Computed values

HBr on an initially clean (110) surface of InAs, molecular adsorbate, areal density 0.64 nm⁻² by r2SCAN+rVV10 (remark: at best metastable, as a reacted form is lower in r2SCAN+rVV10) -> shortest bond from adsorbate Br to surface In 3.11 Å, largest change in Br-H bond length on adsorption 0.010 Å